Computed values

r2SCAN+U gives Pa₂CoBiO₈ [I4̄] an average QTAIM charge of Bi of 2.07 e, an average QTAIM charge of Co of 1.71 e, an average QTAIM charge of Pa of 3.01 e and an average QTAIM charge of O of -1.23 e.
r2SCAN+rVV10 gives La3SnS2 [Immm] a bulk modulus B0 of 68 GPa.